Calculations on the reaction O-Si(SiCl3)Cl2* + H2O → O-Si(SiCl3)Cl(OH)* + HCl (co-reactant's ligand exchange; following O-H* + Si2Cl6 → O-Si(SiCl3)Cl2* + HCl; the grafted Si is bonded to one O of the surface; SiCl3 = trichlorosilyl) on amorphous InGaZnO4 with an areal OH density of 6.9 groups/nm² (surface supercell of 1.16 nm²) with RPBE//r2SCAN+rVV10 (remark: r2SCAN+rVV10 missed its lab check on barriers; one patch of a glass that a learned potential made) yield a reaction barrier starting from an intermediate, E_act of 0.88 eV, a transition-state energy relative to the separated reactants of 0.69 eV, a reverse barrier from an intermediate of 0.73 eV and an overall energy barrier including desorption (largest rise from any state to a later one) of 0.88 eV.

Calculations on the reaction NH3(g) → NH2* + H* (dissociative adsorption) at two neighbouring rebonded atoms at a step's foot (bare Si and bare Si) on otherwise H-covered Si(001)-2×1 with rebonded SB steps (4.73 nm² cell) with RPBE//r2SCAN+rVV10 (remark: r2SCAN+rVV10 missed its lab check on barriers) yield an activation energy from the adsorbed state of 0.39 eV, a transition-state energy relative to the separated reactants of -0.62 eV and a reverse barrier of 1.50 eV.

Calculations on the reaction Ge-H* + SiH2Cl2 → Ge-Cl* + SiH3Cl on dimerized Ge(100)-(2×1) surface saturated with one H atom per dimer atom (supercell area of 1.28 nm²) with r2SCAN+rVV10 (remark: this method missed its lab check on barriers) yield an activation barrier from the adsorbed state of 1.35 eV and a transition-state energy relative to the separated reactants of 1.05 eV.

With r2SCAN+rVV10, we obtain for the reaction MoO2Cl2 → MoO2Cl2* (between the inhibitors) at a full inhibitor layer of butylphosphonic acid (bound by BuPO3H2 → PC4H10O3* + ½ H2; 5.4 per nm²), less one molecule per cell, on clean W(110) (supercell area of 1.48 nm²) (remark: not checked against measurements; the adsorbed precursor is ionized, so this holds only at about one per cell; the inhibitors move aside, over an unknown barrier; the reference layer relaxed to a lower form; the top may be a constrained point on the way into the layer) an activation barrier from the adsorbed state of 0.64 eV.

Calculations on the reaction Cl* + H* → HCl(g) (recombinative desorption) at the two atoms of one dimer (Si-Cl and Si-H) on otherwise hydrogen-terminated silicon (001)-(2×1) with one gallium atom in the nearest equivalent top site not bonded to the reaction site (Ga not H-terminated, 2.36 nm² slab cell) with HSE06-D3(BJ)//r2SCAN+rVV10 (remark: r2SCAN+rVV10 missed its lab check on barriers; the saddle may be that of another motion) yield an activation energy of 2.71 eV, an E_b,rev referenced to the adsorbed products of 0.02 eV and an overall energy barrier including desorption (largest rise from any state to a later one) of 2.99 eV.

Calculations on the reaction Hf(OtBu)4 → C16H35HfO4* + H* (by C-H scission; Hf(OtBu)4 = tetrakis(tert-butoxo)hafnium) on clean Pt(111) (supercell area of 1.67 nm²) with optB88-vdW//r2SCAN+rVV10 (remark: r2SCAN+rVV10 missed its lab check on barriers; its electronic state is in doubt) yield an activation barrier from the adsorbed state of 0.83 eV and a transition-state energy relative to the separated reactants of -1.47 eV.

With r2SCAN+rVV10, we obtain for the reaction O-H* + Hf(MeCp)2Me(OMe) → O-Hf(MeCp)2(OMe)* + CH4 (Hf(MeCp)2Me(OMe) = methoxo(methyl)bis(methylcyclopentadienyl)hafnium) on amorphous HfO2 with 6.7 OH per nm² (1.19 nm² cell) (remark: this method missed its lab check on barriers; a lower path may exist; one patch of a glass that a learned potential made) an activation barrier from the adsorbed state of 0.93 eV and a transition-state energy relative to the separated reactants of -0.62 eV.

Calculations on the etch step (*O)SiF3 + NH3(g) → *OH + SiF3(NH2)(g) (NH3 breaking the last Si-O back bond; once the site has reacted with 2 HF) on hydroxylated (101) face of α-cristobalite (SiO2) bearing 4.9 Q³ silanols per nm² (in-plane cell area of 1.63 nm²) with HSE06-D3(BJ)//r2SCAN+rVV10 with a CCSD(T) cluster correction (remark: r2SCAN+rVV10 missed its lab check on barriers; a higher saddle may lie on the way; a lower path may exist) yield an activation energy from the adsorbed state of 1.63 eV, a transition-state energy relative to the separated reactants of 0.85 eV, a reverse activation barrier with respect to the adsorbed final state of 0.81 eV and an overall energy barrier (largest increase from any state to a subsequent one, including desorption) of 1.63 eV.

With r2SCAN+rVV10, we obtain for the reaction Ru(dmbd)(CO)2* + H2 → Ru(dmbd)(CO)(H2)* + CO on β-Si3N4(0001) with 6.0 OH and 6.0 NH per nm², carrying the product of Ru(dmbd)(CO)3 → Ru(dmbd)(CO)2* + CO (supercell area of 1.50 nm²) (remark: not checked against measurements; the adsorbed and transition states count from slightly different forms of the surface; the reference surface relaxed to a lower form; the slab has a lower form) an activation barrier from the adsorbed state of 1.65 eV.

Calculations on the reaction O-H* + PCl3 → O-PCl2* + HCl on amorphous Al2O3 with 7.2 OH per nm² (1.11 nm² cell) with r2SCAN+rVV10 (remark: this method missed its lab check on barriers; a lower path may exist; includes a surface proton's move; one patch of a glass that a learned potential made; other bonds change too; the slab has a lower form) yield an activation barrier from the adsorbed state of 0.82 eV.

Calculations on the reaction NH2* + aniline → NHPh* + NH3 on AlN(0001), with NH2 on three in four of the top Al atoms and NH3 on the rest (1.00 nm² cell) with r2SCAN+rVV10 (remark: this method missed its lab check on barriers; a higher saddle may lie on the way; the polar slab has an unscreened field; the saddle may be that of another motion) yield an activation barrier from the adsorbed state of 1.91 eV and a transition-state energy relative to the separated reactants of 1.25 eV.

Calculations on the etch step (*NH)(*O)SiF2 + HF(g) → (*O)SiF3···*NH2 (HF adding across the Si-N back bond; once the site has reacted with 1 HF) on amorphous Si2N2O surface with 1.7 NH2/nm², 3.4 OH/nm² and 3.4 NH/nm² (Si–F = 1.58/1.60 Å, Si–O = 1.62 Å and Si–N = 1.68 Å at the reacting Si before the step, 1.18 nm² supercell) with RPBE//r2SCAN+rVV10 (remark: r2SCAN+rVV10 missed its lab check on barriers; a higher saddle may lie on the way; its edge-sharing tetrahedra may be unusually reactive; one patch of a glass that a learned potential made; one site of one small amorphous model; the surface is metastable, as it has a lower form) yield an activation energy from the adsorbed state of 1.30 eV, a transition-state energy relative to the separated reactants of 0.85 eV and a reverse barrier of 0.72 eV.

Calculations on the reaction PH2* → PH* + H* (decomposition of an adsorbed fragment; the group's H moves to a surface Si atom that is two bonds from its site) at two neighbouring atoms of a step's edge (Si-PH2 and bare Si) on otherwise H-terminated 4H-SiC(000-1) with bilayer steps (surface supercell of 2.62 nm²) with ωB97M-V//r2SCAN+rVV10 with a CCSD(T) cluster correction (remark: r2SCAN+rVV10 missed its lab check on barriers) yield an activation energy of 0.53 eV and a reverse barrier of 0.92 eV.

With RPBE//r2SCAN+rVV10, we obtain for the reaction aniline → NHPh* + H* (by N-H scission, with further changes of bonds) on bare TiSi2 (C54) (001) (supercell area of 1.57 nm²) (remark: r2SCAN+rVV10 missed its lab check on barriers; includes a rearrangement of the surface; other bonds change too; the slab has a lower form) an activation barrier from the adsorbed state of 1.05 eV.

Calculations on the reaction O-H* + InMe3 → O-InMe2* + CH4 (first ligand exchange) on hydroxylated monoclinic ZrO2(-111), with 4.5 bridging OH per nm² (simulation cell of area 1.33 nm²) with HSE06-D3(BJ)//r2SCAN+rVV10 (remark: r2SCAN+rVV10 missed its lab check on barriers) yield an activation energy from the adsorbed state of 0.87 eV, a transition-state energy relative to the separated reactants of -0.65 eV, a reverse activation barrier E_a,r with respect to the adsorbed products of 1.79 eV and an overall energy barrier including desorption (largest rise from any state to a subsequent one) of 0.87 eV.

With r2SCAN+rVV10, we obtain for the reaction MoO2Cl* + H2 → MoHO2* + HCl on amorphous TiO2 with 4.1 OH per square nanometre, following O-H* + MoO2Cl2 → O-MoO2Cl* + HCl (supercell area of 1.46 nm²) (remark: not checked against measurements; one patch of a glass that a learned potential made; the precursor's own reaction is doubtful) an activation barrier from the adsorbed state of 1.25 eV, a transition-state energy relative to the separated reactants of 1.20 eV, an E(adsorbed products) − E(separated reactants) of 0.76 eV, an overall reaction energy, separated reactants to separated products of 1.20 eV and a byproduct desorption energy, E_des of 0.45 eV.

Calculations on the reaction C6H13* + H2 → C6H14 + H* at a full inhibitor layer of hexanethiol (bound by HexSH → C6H13* + S* + ½ H2; 2.6 per nm²) on bare Mo(110) (1.54 nm² cell) with RPBE//r2SCAN+rVV10 (remark: r2SCAN+rVV10 missed its lab check on layers' densities and losses) yield an activation barrier from the adsorbed state of 0.50 eV, a transition-state energy relative to the separated reactants of 0.43 eV, a maximum barrier from a local minimum on the reaction path of 0.75 eV, an E(adsorbed products) − E(separated reactants) of -1.11 eV, an overall reaction energy, separated reactants to separated products of -1.65 eV and a byproduct desorption energy, E_des of -0.54 eV.

With HSE06-D3(BJ)//r2SCAN+rVV10, we obtain for the reaction Ge-H* + SiH3Me → Ge-SiH2Me* + H2 (SiH3Me = methylsilane) on Si0.5Ge0.5(100)-(2×1), with one H on each dimer atom (1.22 nm² cell) (remark: r2SCAN+rVV10 missed its lab check on barriers; one random arrangement of the alloy) an activation barrier from the adsorbed state of 1.96 eV and a transition-state energy relative to the separated reactants of 1.58 eV.

Calculations on the reaction hexyne → C6H9* + H* (by C-H scission; hexyne = 3-hexyne) on clean Co(0001) (supercell area of 0.84 nm²) with RPBE//r2SCAN+rVV10 (remark: r2SCAN+rVV10 missed its lab check on barriers) yield an activation barrier from the adsorbed state of 0.64 eV and a transition-state energy relative to the separated reactants of -0.64 eV.

Calculations on the reaction C (adatom) + Si (top layer) → C (top layer) + Si (adatom) (an adatom's exchange into the top layer) on clean Si0.5Ge0.5(001)-2×1, strained to the lattice of Si (−2.0%) (2.36 nm² cell) with r2SCAN+rVV10 (remark: not checked against measurements; one random arrangement of the alloy) yield an activation energy of 1.08 eV and a reverse barrier of 1.31 eV.

Calculations on the etch step HCl(g) → Cl (on 1 Ti) + H (on 1 N) (HCl splitting its H-Cl bond, starting over Ti and N) on clean (100) surface of TiN (cell area 1.16 nm²) with r2SCAN+rVV10 (remark: not checked against measurements; no saddle was found) yield an activation barrier from the start of the path of 0.00 eV.